DFT results

| crystal | system | functional | remark | result |
|---|---|---|---|---|
| In-Ga-Zn oxide (amorphous, 1:2:1 metal atomic ratio) | Ga atom (neighbours O at 1.89, 1.90, 1.93 and 2.25 Å; H at 1.62 Å; nearest metal Zn at 2.91 Å; 1.62 Å from the defect) at an O vacancy holding two H (charge 0; as two H on metals; the missing O was bonded to 2 Ga and 1 Zn; nearest metals Ga at 1.7 Å, Zn at 2.6 Å, Ga at 2.6 Å, Ga at 3.1 Å and Ga at 3.1 Å) | r2SCAN ΔSCF | not checked against measurements; a learned potential made the glass; includes a lasting rearrangement of the glass | Ga 2p BE shift vs. mean Ga BE of the defect-free film 0.00 eV |
| In-Ga-Zn oxide (amorphous, 1:4:1 metal atomic ratio) | Ga atom (neighbours O at 1.83, 1.85 and 1.86 Å; H at 1.57 Å; nearest metal Zn at 3.01 Å; 1.57 Å from the defect) at an O vacancy with one H 3.1 Å away (charge -1; as H on metal; the missing O was bonded to 3 Ga; the metals nearest to the vacant site are Ga at 1.6 Å, Ga at 2.3 Å, Ga at 2.6 Å, Ga at 3.0 Å and Zn at 3.2 Å) | r2SCAN ΔSCF | not checked against measurements; a learned potential made the glass; it may ionize in a larger cell; metals trap two of the electrons, and in HSE06 such forms are almost never as stable as charge +1; includes a lasting rearrangement of the glass; without the cell's charged background, about 0.2 eV higher per unit of positive charge | Ga 2p BE shift vs. mean Ga BE of the defect-free film -0.37 eV |
| In-Ga-Zn oxide (amorphous, 1:3:2 metal atomic ratio) | metal atom (of those within 4 Å) whose 1s level changes most at interstitial H (charge +1) | LAK ΔSCF on r2SCAN geometries | not checked against measurements; a learned potential made the glass; without the cell's charged background, about 0.2 eV higher per unit of positive charge; some sites include a lasting rearrangement of the glass | mean shift in Ga 2p core-electron binding energy (ΔCEBE) across 15 sites where the atom is gallium, measured from that element's average in the defect-free film 0.39 eV; lowest Ga 2p binding energy shift among 15 Ga sites with respect to the Ga average in the defect-free film -0.04 eV; Ga 2p BE shift vs. the defect-free film's Ga mean (highest of 15 sites occupied by Ga) 0.81 eV; mean shift in In 3d core-electron binding energy (ΔCEBE) across 5 sites where the atom is indium, measured from that element's average in the defect-free film 0.22 eV; lowest In 3d binding energy shift among 5 In sites with respect to the In average in the defect-free film -0.06 eV; In 3d BE shift vs. the defect-free film's In mean (highest of 5 sites occupied by In) 0.44 eV |
| amorphous InGaZnO4 cooled from the melt at 3 K/ps | Ga atom (neighbours O at 1.82, 1.84, 1.88 and 1.89 Å; nearest metal Zn at 3.11 Å; 2.24 Å from the defect) at interstitial H (charge +1; as a hydroxyl; nearest metals Ga at 2.2 Å, Zn at 2.4 Å, Zn at 2.4 Å, Zn at 2.5 Å and In at 2.7 Å) | r2SCAN ΔSCF | not checked against measurements; a learned potential made the glass; without the cell's charged background, about 0.2 eV higher per unit of positive charge | Ga 2p BE shift vs. mean Ga BE of the defect-free film 0.26 eV |
| alpha-gallium nitride | sulfur-zinc pair (S_{N}–Zn_{Ga}), charge 0, atom: Ga with 3 N at 1.92 Å and 1 S at 2.23 Å, 2.2 Å from the defect | r2SCAN ΔSCF | such values missed their lab check, which had only other elements | Ga 2p core-level binding energy shift from the defect-free crystal 0.32 eV; Ga 2p BE shift due to initial-state effects, relative to the perfect lattice 0.45 eV; final-state contribution to the Ga 2p core-level shift relative to the perfect crystal -0.13 eV |
| amorphous In-Ga-Zn oxide (In:Ga:Zn = 3:2:1) | Ga atom (neighbours O at 1.82, 1.83 and 1.88 Å; H at 1.67 Å; nearest metal Ga at 2.78 Å; 1.67 Å from the defect) at an O vacancy holding one H (charge -1; as H on metal; the missing O was bonded to 2 In and 2 Ga; nearest metals Ga at 1.7 Å, Ga at 1.9 Å, In at 2.9 Å, In at 3.4 Å and In at 3.4 Å) | r2SCAN ΔSCF | not checked against measurements; a learned potential made the glass; it may ionize in a larger cell; metals trap two of the electrons, and in HSE06 such forms are almost never as stable as charge +1; includes a lasting rearrangement of the glass; without the cell's charged background, about 0.2 eV higher per unit of positive charge | Ga 2p BE shift vs. mean Ga BE of the defect-free film 0.61 eV |
| amorphous gallium zinc oxide with an atomic Ga:Zn ratio of 2:1 | Ga atom (neighbours O at 1.88, 1.89 and 1.98 Å; H at 1.55 Å; nearest metal Ga at 3.02 Å; 1.55 Å from the defect) at interstitial H (charge -1; as H on metal; nearest metals Ga at 1.6 Å, Ga at 3.3 Å, Ga at 3.4 Å, Ga at 3.5 Å and Ga at 3.5 Å) | r2SCAN ΔSCF | not checked against measurements; a learned potential made the glass; usually not the lowest form at this charge; without the cell's charged background, about 0.2 eV higher per unit of positive charge | Ga 2p BE shift vs. mean Ga BE of the defect-free film 0.10 eV |
| amorphous indium gallium oxide with an atomic In:Ga ratio of 3:1 | nearest metal to an H on metal at interstitial H (charge -1) | LAK ΔSCF on r2SCAN geometries | not checked against measurements; a learned potential made the glass; without the cell's charged background, about 0.2 eV higher per unit of positive charge; some sites include a lasting rearrangement of the glass; most sites probably have a lower form | mean shift in Ga 2p core-electron binding energy (ΔCEBE) across 8 sites where the atom is gallium, measured from that element's average in the defect-free film -0.32 eV; lowest Ga 2p binding energy shift among 8 Ga sites with respect to the Ga average in the defect-free film -0.58 eV; Ga 2p BE shift vs. the defect-free film's Ga mean (highest of 8 sites occupied by Ga) 0.04 eV; Ga 2p core-level binding energy shift relative to the Ga average in the defect-free film, averaged over the 4 sites bonded to 3 O and 1 H -0.18 eV; Ga 2p core-level binding energy shift relative to the Ga average in the defect-free film, averaged over the 4 sites bonded to 4 O and 1 H -0.45 eV |
| amorphous In-Ga-Zn oxide (In:Ga:Zn = 2:3:1) | Ga atom (neighbours O at 1.82, 1.85, 1.88 and 1.89 Å; nearest metal Ga at 2.79 Å), defect-free, quenched sample 7 | HSE06 ΔSCF on r2SCAN geometries | not checked against measurements; a learned potential made the glass | Ga 2p BE shift vs. mean Ga BE of the defect-free film -0.47 eV |
| amorphous indium gallium oxide with an atomic In:Ga ratio of 1:5 | Ga atom (with a share of the trapped electrons; neighbours O at 1.95, 1.97 and 2.00 Å; H at 1.77 Å; nearest metal Ga at 2.52 Å; 1.34 Å from the defect) at an O vacancy holding one H (charge -1; as H on metal; the missing O was bonded to 1 In and 2 Ga; nearest metals Ga at 1.3 Å, Ga at 2.0 Å, In at 2.2 Å, Ga at 3.5 Å and Ga at 3.6 Å) | r2SCAN ΔSCF | not checked against measurements; a learned potential made the glass; metals trap two of the electrons, and in HSE06 such forms are almost never as stable as charge +1; without the cell's charged background, about 0.2 eV higher per unit of positive charge | Ga 2p BE shift vs. mean Ga BE of the defect-free film -0.75 eV |
| amorphous gallium zinc oxide with an atomic Ga:Zn ratio of 5:1 | Ga atom (with a share of the trapped electrons; neighbours O at 1.88, 1.95 and 1.97 Å; nearest metal Ga at 2.41 Å; 2.88 Å from the defect) at interstitial H (charge -1; as a hydroxyl; nearest metals Ga at 2.5 Å, Zn at 2.5 Å, Ga at 2.6 Å, Ga at 2.7 Å and Ga at 2.9 Å) | HSE06 ΔSCF on r2SCAN geometries | not checked against measurements; a learned potential made the glass; metals trap two of the electrons; without the cell's charged background, about 0.2 eV higher per unit of positive charge | Ga 2p BE shift vs. mean Ga BE of the defect-free film -0.44 eV |
| beta-gallium(III) oxide | bromine atom occupying an oxygen lattice site (Br_{O}), charge +1, on the O site with 3 Ga at 1.84 to 1.94 Å, atom: Ga with 3 O at 1.80 to 1.82 Å and 1 Br at 2.40 Å, 2.4 Å from the defect | PBEsol ΔSCF on r2SCAN geometries | such values missed their lab check, which had only other elements | Ga 2p core-level shift relative to the same site in the perfect crystal 0.87 eV; Ga 2p BE shift referenced to the mean over Ga sites in the pristine host 0.94 eV |
| In-Ga-Zn oxide (amorphous, 2:1:3 metal atomic ratio) | Ga atom (neighbours O at 1.82, 1.84, 1.86 and 1.89 Å; nearest metal Zn at 2.94 Å), quenched sample no. 3, free of defects | LAK ΔSCF on r2SCAN geometries | not checked against measurements; a learned potential made the glass | Ga 2p BE shift vs. mean Ga BE of the defect-free film 0.30 eV |
| amorphous indium gallium oxide with an atomic In:Ga ratio of 2:1 | Ga atom (neighbours O at 1.82, 1.86 and 1.88 Å; H at 1.61 Å; nearest metal Ga at 3.14 Å; 1.61 Å from the defect) at an O vacancy holding one H (charge +1; as H on metal; the missing O was bonded to 2 In and 1 Ga; nearest metals Ga at 1.9 Å, In at 2.3 Å, In at 2.6 Å, In at 3.2 Å and In at 3.4 Å) | HSE06 ΔSCF on r2SCAN geometries | not checked against measurements; a learned potential made the glass; without the cell's charged background, about 0.2 eV higher per unit of positive charge | Ga 2p BE shift vs. mean Ga BE of the defect-free film 0.31 eV |
| Si3N4 on the polar planes of Al0.25Ga0.75N | Ga atom (bonded to 1 H at 1.55 Å and 3 N at 1.98 to 1.99 Å; bonded to the added H; 0.7 Å into the Al0.25Ga0.75N from the interface at the metal face (0001) of Al0.25Ga0.75N) at interstitial H (charge -1; 0.9 Å into the amorphous Si3N4 from the interface at the metal face (0001) of Al0.25Ga0.75N) in a stack | PBEsol ΔSCF on HSE06 geometries | atoms' shifts narrowly missed their lab check; one small model of the interface; a bond of the stack has broken | Ga 2p core-level shift relative to the mean binding energy inside defect-free Al0.25Ga0.75N -0.75 eV; initial-state term of the Ga 2p XPS chemical shift, measured from the mean peak position within the Al0.25Ga0.75N layer of the defect-free model -0.69 eV; screening part of ΔBE(Ga 2p) vs. avg. BE inside defect-free Al0.25Ga0.75N -0.06 eV |
| amorphous In-Ga oxide (In:Ga = 1:2) | Ga atom (neighbours O at 1.87, 1.90, 1.93, 2.01 and 2.01 Å; nearest metal Ga at 2.80 Å; 2.31 Å from the defect) at interstitial H (charge +1; as a hydroxyl; nearest metals Ga at 2.3 Å, In at 2.7 Å, Ga at 3.1 Å, In at 3.3 Å and Ga at 3.3 Å) | LAK ΔSCF on r2SCAN geometries | not checked against measurements; a learned potential made the glass; without the cell's charged background, about 0.2 eV higher per unit of positive charge | Ga 2p BE shift vs. mean Ga BE of the defect-free film 0.28 eV |